First-principles data

Formula, System, Method, Remark, Result
gaseous Cr(CO)5, name: pentacarbonylchromium, ωB97M-V//ωB97X-D3(BJ), -, contribution of chromium 3d atomic orbitals to the molecular orbital that loses an electron on vertical ionization 73 %; contribution of oxygen 2p atomic orbitals to the molecular orbital that loses an electron on vertical ionization 16 %; contribution of carbon 2p atomic orbitals to the molecular orbital that loses an electron on vertical ionization 10 %; RMS radius of the orbital vacated by vertical ionization 1.6 Å
gaseous CrH2, name: chromium dihydride, ωB97M-V//ωB97X-D3(BJ), spin-contaminated, contribution of chromium 3d atomic orbitals to the molecular orbital that loses an electron on vertical ionization 57 %; contribution of chromium 4s atomic orbitals to the molecular orbital that loses an electron on vertical ionization 28 %; contribution of hydrogen 1s atomic orbitals to the molecular orbital that loses an electron on vertical ionization 12 %; RMS radius of the orbital vacated by vertical ionization 1.3 Å
gaseous CrOF, name: fluorooxochromium, ωB97M-V//ωB97X-D3(BJ), spin-contaminated, contribution of chromium 3d atomic orbitals to the molecular orbital that loses an electron on vertical ionization 39 %; contribution of chromium 4s atomic orbitals to the molecular orbital that loses an electron on vertical ionization 28 %; contribution of oxygen 2p atomic orbitals to the molecular orbital that loses an electron on vertical ionization 24 %; fraction of the orbital vacated by vertical ionization not spanned by the occupied free-atom shells 7 %; RMS radius of the orbital vacated by vertical ionization 1.4 Å